First-principles data

compound & space group & theory & result \\
\hline
CuY$_{3}$Ge$_{2}$ & Pnma & r2SCAN & states at the Fermi level per eV per atom of its element (Y 4d) 0.78; states at the Fermi level per eV per atom of its element (Cu 3d) 0.089; states at the Fermi level per eV per atom of its element (Ge 4s) 0.007; states at the Fermi level per eV per atom of its element (Ge 4p) 0.18 \\
Sn$_{2}$ZnLa$_{3}$ & Pnma & r2SCAN & states at the Fermi level per eV per atom of its element (La 5d) 0.56; states at the Fermi level per eV per atom of its element (La 4f) 0.047; states at the Fermi level per eV per atom of its element (Zn 3d) 0.006; states at the Fermi level per eV per atom of its element (Sn 5s) 0.007; states at the Fermi level per eV per atom of its element (Sn 5p) 0.11 \\
Rh$_{3}$RuLa$_{2}$As$_{4}$ & P$\bar{4}$m2 & r2SCAN & states at the Fermi level per eV per atom of its element (La 5d) 0.51; states at the Fermi level per eV per atom of its element (La 4f) 0.086; states at the Fermi level per eV per atom of its element (Ru 4d) 0.67; states at the Fermi level per eV per atom of its element (Rh 4d) 0.34; states at the Fermi level per eV per atom of its element (As 4s) 0.029; states at the Fermi level per eV per atom of its element (As 4p) 0.24 \\
Ba2Zn4Sn3Bi & P-4m2 & r2SCAN & states at the Fermi level per eV per atom of its element (Ba 5d) 0.14; states at the Fermi level per eV per atom of its element (Zn 3d) 0.006; states at the Fermi level per eV per atom of its element (Sn 5s) 0.019; states at the Fermi level per eV per atom of its element (Sn 5p) 0.33; states at the Fermi level per eV per atom of its element (Bi 6s) 0.032; states at the Fermi level per eV per atom of its element (Bi 6p) 0.27 \\
Pt$_{3}$Ti$_{2}$Si$_{4}$ & Cmce & r2SCAN & states at the Fermi level per eV per atom of its element (Ti 3d) 1.14; states at the Fermi level per eV per atom of its element (Pt 5d) 0.27; states at the Fermi level per eV per atom of its element (Si 3p) 0.15 \\
YSc3Te2 & C2/m & r2SCAN+rVV10 & states at the Fermi level per eV per atom of its element (Y 4d) 0.47; states at the Fermi level per eV per atom of its element (Sc 3d) 0.61; states at the Fermi level per eV per atom of its element (Te 5s) 0.004; states at the Fermi level per eV per atom of its element (Te 5p) 0.039 \\
RuMg$_{23}$La$_{6}$ & Fm$\bar{3}$m & r2SCAN & states at the Fermi level per eV per atom of its element (La 5d) 1.46; states at the Fermi level per eV per atom of its element (La 4f) 0.11; states at the Fermi level per eV per atom of its element (Ru 4d) 0.30 \\
Ni$_{8}$LaCaC$_{2}$ & P6/mmm & r2SCAN & states at the Fermi level per eV per atom of its element (Ca 3d) 0.12; states at the Fermi level per eV per atom of its element (La 5d) 0.22; states at the Fermi level per eV per atom of its element (La 4f) 0.041; states at the Fermi level per eV per atom of its element (Ni 3d) 0.72; states at the Fermi level per eV per atom of its element (C 2p) 0.46 \\
AlBaSi & P6$_{3}$/mmc & r2SCAN & states at the Fermi level per eV per atom of its element (Ba 5d) 0.77; states at the Fermi level per eV per atom of its element (Al 3p) 0.33; states at the Fermi level per eV per atom of its element (Si 3p) 0.17 \\
Ir$_{3}$Rh & I4/mmm & r2SCAN & states at the Fermi level per eV per atom of its element (Rh 4d) 1.01; states at the Fermi level per eV per atom of its element (Ir 5d) 0.83 \\
Zr4RuPd & Cmmm & r2SCAN & states at the Fermi level per eV per atom of its element (Zr 4d) 0.72; states at the Fermi level per eV per atom of its element (Ru 4d) 0.44; states at the Fermi level per eV per atom of its element (Pd 4d) 0.35 \\
PtNiBa$_{2}$N & P4/mmm & r2SCAN & states at the Fermi level per eV per atom of its element (Ba 5d) 0.21; states at the Fermi level per eV per atom of its element (Ni 3d) 0.59; states at the Fermi level per eV per atom of its element (Pt 5d) 0.072; states at the Fermi level per eV per atom of its element (N 2p) 0.36 \\
CaRhZnGe2 & I-4m2 & r2SCAN & states at the Fermi level per eV per atom of its element (Ca 3d) 0.39; states at the Fermi level per eV per atom of its element (Rh 4d) 0.91; states at the Fermi level per eV per atom of its element (Zn 3d) 0.024; states at the Fermi level per eV per atom of its element (Ge 4s) 0.047; states at the Fermi level per eV per atom of its element (Ge 4p) 0.45 \\
Pa$_{2}$N$_{2}$Po & I4/mmm & r2SCAN & states at the Fermi level per eV per atom of its element (Pa 6d) 0.18; states at the Fermi level per eV per atom of its element (Pa 5f) 1.83; states at the Fermi level per eV per atom of its element (N 2p) 0.014; states at the Fermi level per eV per atom of its element (Po 6p) 0.034 \\
Ba$_{2}$GeBiAs & P2$_{1}$/m & r2SCAN+rVV10 & states at the Fermi level per eV per atom of its element (Ba 5d) 0.068; states at the Fermi level per eV per atom of its element (Ge 4s) 0.039; states at the Fermi level per eV per atom of its element (Ge 4p) 0.12; states at the Fermi level per eV per atom of its element (Bi 6s) 0.011; states at the Fermi level per eV per atom of its element (Bi 6p) 0.20; states at the Fermi level per eV per atom of its element (As 4s) 0.001 \\
FeNb4Te4 & Pbam & r2SCAN+rVV10 & states at the Fermi level per eV per atom of its element (Fe 3d) 0.63; states at the Fermi level per eV per atom of its element (Nb 4d) 0.69; states at the Fermi level per eV per atom of its element (Te 5s) 0.006; states at the Fermi level per eV per atom of its element (Te 5p) 0.12 \\
BaPdRuO6 & P312 & r2SCAN & states at the Fermi level per eV per atom of its element (Ba 5d) 0.044; states at the Fermi level per eV per atom of its element (Pd 4d) 0.18; states at the Fermi level per eV per atom of its element (Ru 4d) 0.91; states at the Fermi level per eV per atom of its element (O 2p) 0.25 \\
Zr5PtSb3 & P63/mcm & r2SCAN & states at the Fermi level per eV per atom of its element (Zr 4d) 0.79; states at the Fermi level per eV per atom of its element (Pt 5d) 0.16; states at the Fermi level per eV per atom of its element (Sb 5s) 0.012; states at the Fermi level per eV per atom of its element (Sb 5p) 0.090 \\
GaPt$_{9}$V$_{2}$ & P4/mmm & r2SCAN & states at the Fermi level per eV per atom of its element (V 3d) 0.70; states at the Fermi level per eV per atom of its element (Pt 5d) 0.60; states at the Fermi level per eV per atom of its element (Ga 4s) 0.013; states at the Fermi level per eV per atom of its element (Ga 4p) 0.079 \\
SnCu$_{2}$Zr$_{2}$ & Cmmm & r2SCAN & states at the Fermi level per eV per atom of its element (Zr 4d) 1.28; states at the Fermi level per eV per atom of its element (Cu 3d) 0.19; states at the Fermi level per eV per atom of its element (Sn 5s) 0.030; states at the Fermi level per eV per atom of its element (Sn 5p) 0.28 \\
PtMgSr & P4/nmm & r2SCAN & states at the Fermi level per eV per atom of its element (Sr 4d) 0.29; states at the Fermi level per eV per atom of its element (Pt 5d) 0.10 \\
Sc6FeRu5 & Immm & r2SCAN & states at the Fermi level per eV per atom of its element (Sc 3d) 0.46; states at the Fermi level per eV per atom of its element (Fe 3d) 0.68; states at the Fermi level per eV per atom of its element (Ru 4d) 0.37 \\
Zn$_{3}$CuV & C2/m & r2SCAN & states at the Fermi level per eV per atom of its element (V 3d) 0.93; states at the Fermi level per eV per atom of its element (Cu 3d) 0.095; states at the Fermi level per eV per atom of its element (Zn 3d) 0.010 \\
Zn$_{3}$IrLa$_{2}$Ge$_{4}$ & P$\bar{4}$m2 & r2SCAN & states at the Fermi level per eV per atom of its element (La 5d) 0.65; states at the Fermi level per eV per atom of its element (La 4f) 0.13; states at the Fermi level per eV per atom of its element (Ir 5d) 0.82; states at the Fermi level per eV per atom of its element (Zn 3d) 0.016; states at the Fermi level per eV per atom of its element (Ge 4s) 0.048; states at the Fermi level per eV per atom of its element (Ge 4p) 0.36 \\